Relaxed structures from a DFT study of the recoil ejection of F from the surface of initially bare amorphous InGaZnO4, then modified (added HF: 6.0 per nm²)

They can include metastable forms, forms that only their symmetry keeps from distorting, and reference structures, such as a clean host or a free molecule. Many lattices were held, and may come from another functional. Learned potentials proposed many of the starting structures, and made any amorphous part.

A slab (7 F, 12 Ga, 13 H, 12 In, 51 O and 12 Zn atoms), relaxed in r2SCAN with the first 49 atoms held:
107
Lattice="10.829 0 0 0.3179 10.7511 0 0 0 26.1" pbc="T T F"
H 6.159 1.301 2.038
H 9.985 6.903 2
O 6.706 1.677 2.732
H 1.831 8.44 2.737
O 10.09 6.826 2.95
O 8.868 9.608 3.05
H 6.772 5.285 3.134
O 2.513 8.651 3.381
H 3.297 10.146 3.561
Zn 3.717 7.121 3.902
Zn 6.086 3.032 4.03
O 6.423 4.947 3.963
O 2.601 5.678 4.016
In 7.698 0.346 4.124
Zn 0.766 6.134 4.088
Ga 9.493 8.29 4.071
O 3.888 10.652 4.162
O 5.386 7.717 4.442
O 4.489 2.702 5.114
O 0.259 7.92 5.051
O 1.716 3.176 5.243
Zn 1.709 9.127 5.236
Ga 4.83 9.322 5.173
O 7.258 2.042 5.269
In 2.622 1.39 5.402
H 9.552 5.044 5.396
O 10.501 5.272 5.447
O 6.345 10.305 5.376
O 8.415 7.617 5.45
In 3.377 4.463 5.578
In 6.727 6.307 5.645
O 9.246 10.389 5.787
O 0.994 0.127 5.881
O 3.435 8.629 6.243
In 5.629 1.426 6.6
O 8.09 4.944 6.619
O 4.987 5.459 6.582
Ga 10.218 0.599 6.681
O 9.913 2.411 6.734
Zn 8.079 2.971 6.749
In 10.23 7.105 6.838
In 7.68 9.351 6.783
In 0.573 3.853 6.89
O 3.678 0.929 7.12
O 2.184 5.177 7.183
Zn 4.381 7.154 7.381
O 6.287 7.765 7.385
O 6.467 2.804 7.964
Zn 2.419 8.977 7.968
O 0.593 8.456 7.843
O 6.556 0.075 8.056
O 10.457 5.487 8.203
Zn 5.688 4.583 8.281
O 8.78 8.242 8.35
O 9.911 0.207 8.438
O 1.361 2.286 8.372
Ga 8.703 5.023 8.474
Ga 2.874 1.252 8.757
O 3.23 7.406 8.866
Ga 10.265 9.221 9.065
In 2.275 5.557 9.243
O 7.173 5.72 9.244
Ga 7.124 7.612 9.231
In 10.346 1.994 9.411
O 8.831 3.416 9.436
O 2.764 10.293 9.371
O 4.194 4.731 9.57
In 6.502 1.268 9.729
O 4.259 1.774 9.873
O 5.719 8.319 10.235
Zn 3.881 8.677 10.221
F 1.222 3.987 10.494
F 8.498 1.038 10.59
Ga 4.572 3.377 10.719
O 10.894 9.329 10.734
O 6.384 3.068 10.917
O 1.46 6.469 11.01
O 8.088 8.121 11.036
Ga 7.977 3.972 11.103
Zn 1.699 10.377 11.11
O 0.311 1.395 11.214
O 9.225 5.395 11.187
H 1.829 7.357 11.32
O 6.137 0.057 11.539
O 2.626 8.703 11.716
Ga 6.48 8.946 11.839
H 5.304 0.353 11.942
Ga 10.876 5.788 11.972
Zn 9.801 8.836 12.162
F 2.639 0.864 12.272
In 1.569 2.658 12.314
O 3.514 3.57 12.275
Ga 8.251 6.679 12.278
Zn 9.613 1.201 12.447
F 7.019 5.247 12.405
F 8.789 2.996 12.492
H 3.25 8.809 12.461
H 3.454 4.494 12.556
F 4.917 9.039 12.863
O 9.968 7.076 12.997
O 0.769 4.502 13.136
O 9.303 10.35 13.232
O 7.157 7.862 13.345
F 0.242 1.969 13.815
H 0.135 4.184 13.8
H 6.426 7.565 13.902
H 9.317 10.261 14.19
